Computed values

[PET-OMAD-S+D3(BJ) (machine-learned potential)] lutetium yttrium oxide Lu5YO9 (P3m1) (remark: doubtful: it relaxed to a cell whose proportions differ from the given one's by over 8%): bulk modulus B_0 = 161 GPa
[DFT-LDA] NiPtAs2 (P-3m1): cell volume per atom = 15.4 A^3/atom
[HSE06 hybrid DFT] Sc3GeTe2 (Immm), on the lattice of Sc3SiTe2: mean density of states in a window of roughly ±0.2 eV centred on E_F = 0.320 states/eV per atom
[GGA-PBEsol] NaCdAs (F-43m): longitudinal sound speed in the polycrystalline material = 3.941 km/s, transverse sound velocity v_t of the polycrystalline aggregate = 2.251 km/s, θ_D^el = 261.7 K